First-principles data

HSE06 predicts that PtAuGa2 (Pmc2_1, #26) has a volume of 17 Å³/atom.
r2SCAN predicts that Mg6ZnInGa (P-62c, #190) has a volume of 20 Å³/atom.
HSE06 predicts that Pb2SnSSe2 (Cm) has a volume of 28 Å³/atom.
r2SCAN gives Hf2ZrN4 (Cmcm, #63) a volume of 12 Å³/atom.